First-principles data

Within r²SCAN, Sn2P2Se6 in R-3 is found to have a ΔEf of -0.26 eV per atom.

Within r²SCAN, H_i in pyrite-type nickel diphosphide (remark: in a cell of 12 atoms) is found to have a relaxation volume of one H interstitial of 6.9 Å³.